First-principles data

r²SCAN+rVV10 run on clean anatase TiO₂(101), etch step HF(g) → F (on 1 Ti) + H (on 1 O) (HF splitting its H-F bond, starting over Ti and O), cell area 1.16 nm² (remark: not checked against measurements) finished: activation energy from the adsorbed state = 0.15 eV, energy of the TS referenced to the separated reactants = -0.55 eV, reverse barrier = 0.68 eV